formula	symmetry	system	theory	remark	principal ²⁹Si hyperfine value (smallest in size) [MHz]	principal ²⁹Si hyperfine value (middle in size) [MHz]	principal ²⁹Si hyperfine value (largest in size) [MHz]
diamond cubic Si	Fd-3m	interstitial W, charge +1, spin 1/2, about C3v symmetry, nucleus: Si with 4 Si at 2.36 to 2.47 Å and 1 W at 2.73 Å, 2.73 Å from the atom with the most spin, mean of 3 alike	HSE06	sensitive to the k-mesh; the isotropic part lacks core polarization	0.17	-0.55	-31.1
beta-Si3N4	-	N_i center, charge 0, spin 1/2, about Cs symmetry, nucleus: Si with 4 N at 1.70 to 1.71 Å, 2.81 Å from the atom with the most spin	HSE06	the isotropic part lacks core polarization	17.9	18.3	19.0
4H-SiC	-	B_C center, 4H polytype, charge 0, spin 1/2, on the quasi-cubic site of C, about C1 symmetry, nucleus: Si with 3 C at 1.87 to 1.90 Å and 1 B at 1.99 Å, 1.99 Å from the atom with the most spin	HSE06	the isotropic part lacks core polarization	-4.18	-6.10	-65.7
α-quartz SiO2	P3221	interstitial O, charge +1, spin 1/2, about C1 symmetry, nucleus: Si with 4 O at 1.57 to 1.78 Å, 1.78 Å from the atom with the most spin	HSE06	the isotropic part lacks core polarization	10.3	12.3	12.7